Computed values

SevenNet-l3i5 (machine-learned potential) predicts that AlCu (P-6m2) ((0001) plane strained biaxially by +1.6%) has a total energy per atom referenced to zero strain of 3.083 meV/atom and a half-trace of the in-plane stress tensor (compression negative) of 2.189 GPa.
PET-OMat-S (machine-learned potential) predicts that ordered Sn₀.₇₅Si₀.₂₅O₂ (P2) (+3% uniaxial deformation along [100]) has a total energy per atom referenced to zero strain of 5.618 meV/atom and a uniaxial stress (tension positive) of 5.542 GPa.
CHGNet 0.3.0 (machine-learned potential) gives InAlPAs (Pmm2) (+3.6% shear strain between [100] and [010]) a total energy per atom referenced to zero strain of 0.348 meV/atom and a stress in shear of 0.147 GPa.
PET-OMAD-S+D3(BJ) (machine-learned potential) gives a nanosheet of ordered In₀.₅Ga₀.₅S₀.₅Se₀.₅ (in-plane εxx = εyy = +1%) a total energy per atom referenced to zero strain of 1.583 meV/atom and a mean normal membrane stress (tension positive) of 0.812 N/m.
PET-OMAD-S (machine-learned potential) gives RbLaS₂ (R-3m) ((10-10) plane strained biaxially by +1.2%) a total energy per atom referenced to zero strain of 1.527 meV/atom and a half-trace of the in-plane stress tensor (compression negative) of 0.679 GPa.
PBEsol predicts that BaTiO₃ (Amm2) (+1.5% uniaxial deformation along [010]) has a total energy per atom referenced to zero strain of 1.697 meV/atom and a uniaxial stress (tension positive) of 3.034 GPa.
GFN1-xTB (tight binding) predicts that ordered In₀.₂Ga₀.₄Al₀.₄P (R3m) (biaxially strained by +3% in the (11-20) plane, cell otherwise fixed) has a total energy per atom referenced to zero strain of 20.01 meV/atom and a half-trace of the in-plane stress tensor (compression negative) of 4.400 GPa.
PBE+D3(BJ) gives Bi2Sb2STe5 (Pm) (+1.5% uniaxial strain along [100]) a total energy per atom referenced to zero strain of 1.044 meV/atom and a uniaxial stress (tension positive) of 0.714 GPa.